Calculated properties

Formula; Space group; System; Method; Density of electronic states g(E) within roughly 0.4 eV on either side of the Fermi level [states/eV per atom]
WMo2O8; P-3m1; (0001)-plane biaxial strain: -1.5%; BEEF-vdW; 0.269
Re3SnS6Se2; P3m1; -; r2SCAN+D3(BJ); 0.516